First-principles data

Calculations on a neutral interstitial H atom in orthorhombic BaUSi2O8 (Cmcm, #63) (simulation box of 24 atoms) with r²SCAN yield a net μ_spin per cell of 1 μB. With r²SCAN, we obtain for Ti substituting for Y in YCu2BiO2Se2 (P4mm) (1 in 4) a net μ_spin per cell of 1 μB and a maximum site-projected spin moment of 0.691 μB. Calculations on a neutral K vacancy defect in orthorhombic CsKCdSn (Amm2, #38) (simulation box of 32 atoms) with PBEsol (remark: doubtful: the moment doesn't fit the electron count, so bands are partly filled on this k-mesh) yield a net μ_spin per cell of 0.794 μB and a maximum site-projected spin moment of 0.058 μB. With PBEsol, we obtain for P replacing O in cubic Ba2SnTiO6 (Fm-3m, #225) (doped with 4.17% phosphorus) a net μ_spin per cell of 1 μB and a maximum site-projected spin moment of 0.309 μB. Calculations on Zr replacing Nb in monoclinic double perovskite Sr2InNbO6 (substituted fraction x = 1/4) with r²SCAN yield a net μ_spin per cell of 1 μB and a maximum site-projected spin moment of 0.105 μB. Calculations on Nb replacing Ge in monoclinic GeCu2O4 (C2/c, #15) (substituted fraction x = 1/4) with SCAN0 (remark: doubtful) yield a net μ_spin per cell of 0.250 μB and a maximum site-projected spin moment of 0.743 μB. Calculations on N replacing C in monoclinic CsC2O2 (C2/m, #12) (substituted fraction x = 1/16) with r²SCAN yield a net μ_spin per cell of 1 μB and a maximum site-projected spin moment of 0.202 μB. Calculations on Ir replacing Al in cubic AlAs (substituted fraction x = 1/27) with PBEsol (remark: doubtful) yield a net μ_spin per cell of 0.248 μB and a maximum site-projected spin moment of 0.075 μB.